* Sc2Ta2GaAs (space group #22), -0.8% biaxial strain in the (010) plane: DFT-PBE longest As bond length in the first coordination shell 2.779 Å, out-of-plane strain ε⊥ for the (010) orientation 0.579 %
* Se3As2S11 (space group P-1), +1.6% uniaxial strain along [001]: PBE+D3(BJ) longest As bond length in the first coordination shell 2.262 Å, mean transverse strain ε_trans -0.203 %
* black As, at 2 GPa: PBE+D3(BJ) longest As bond length in the first coordination shell 2.505 Å, volume change -4.787 %
* Ca3AsSb (space group #25), +2% biaxial strain in the (001) plane: DFT-PBE longest As bond length in the first coordination shell 3.064 Å, out-of-plane strain ε⊥ for the (001) orientation -1.242 %
* ThCr2Si2-type BaPd2As2, +1.2% biaxial strain in the (001) plane: DFT-PBEsol (remark: doubtful) longest As bond length in the first coordination shell 2.704 Å
* ordered As2S1.5Se1.5 (space group #8), -0.75% biaxial strain in the (100) plane: PBE+D3(BJ) longest As bond length in the first coordination shell 2.794 Å, out-of-plane strain ε⊥ for the (100) orientation 0.496 %
* InGaAsBi (space group #25), -1.2% biaxial strain in the (100) plane: DFT-PBE longest As bond length in the first coordination shell 2.689 Å, out-of-plane strain ε⊥ for the (100) orientation 0.971 %
* B4NP2As (space group Amm2), at 4 GPa: DFT-PBEsol longest As bond length in the first coordination shell 2.018 Å, volume change -2.141 %
* SbNb2AsO10 (space group #6), +3.6% biaxial strain in the (001) plane: DFT-r2SCAN longest As bond length in the first coordination shell 2.246 Å, out-of-plane strain ε⊥ for the (001) orientation -1.524 %
* Al3P2As (space group #44), -1% uniaxial strain along [001]: DFT-PBEsol longest As bond length in the first coordination shell 2.452 Å, mean transverse strain ε_trans 0.343 %
* WMoP2As2 (space group #8), +1% biaxial strain in the (100) plane: DFT-r2SCAN longest As bond length in the first coordination shell 2.626 Å, out-of-plane strain ε⊥ for the (100) orientation -0.497 %
* In4PAs3 (space group Pmm2): DFT-PBEsol longest As bond length in the first coordination shell 2.642 Å